Computed values

Formula & Space group & Case & Theory & Remark & Result \\
\hline
cubic ordered Mg0.5Zn0.5Sc2O4 & F-43m & under uniaxial strain of +2.4% in the [001] direction & rev-vdW-DF2 & - & hole eff. mass (directional harmonic avg.) 1.143 m0 \\
monoclinic K2Na2H4SeS3 & Cm & shear strain of +6.75% between the [100] and [010] directions & LAK & - & hole eff. mass (directional harmonic avg.) 1.064 m0 \\
monoclinic ordered CdS0.5Se0.5 & Pm & ε = -1.5% along [100], all other strain components zero & PBEsol & - & hole eff. mass (directional harmonic avg.) 0.237 m0; strain energy 1.832 meV/atom; uniaxial stress σ (positive in tension) -1.194 GPa \\
soda niter (NaNO3) & - & -0.75% (11-20) biaxial strain & PBE & doubtful & hole eff. mass (directional harmonic avg.) 7.037 m0 \\
rhombohedral GeSb2S4 & R3m & under uniaxial strain of -0.5% in the [0001] direction & LAK & - & hole eff. mass (directional harmonic avg.) 0.576 m0 \\
monoclinic TaNb2VO10 & Pm & at 3 GPa & PBE+U & - & hole eff. mass (directional harmonic avg.) 2.189 m0 \\
triclinic ordered Hf0.75Zr0.25O2 & P-1 & - & PBE & doubtful & hole eff. mass (directional harmonic avg.) 1.262 m0 \\
tin(II) oxide & - & two-dimensional (2D) nanosheet & rSCAN & doubtful: it relaxed to a cell whose proportions differ from the given one's by over 8% & hole eff. mass (directional harmonic avg.) 1.092 m0 \\